| compound | system | method | remark | infrared band strength per cell for out-of-plane polarisation [km/mol] |
|---|---|---|---|---|
| amorphous SiO2 surface with 4.1 OH groups per nm² | band of the torsion of OH bonded to Si (mixed with the motion of the slab's own bonds; skeletal bend at Si bonded to four O; the higher in wavenumber of 2 such; one mode per cell) at the reacting site after the step O-H* + SiMe3(OEt) → O-SiMe2(OEt)* + CH4, lateral cell size 1.5 nm² | DFT (PBEsol) | not checked against measurements; one small patch, and a learned potential made the glass; the product may have lower forms; less sure, as it couples to atoms that were held | 0.3 |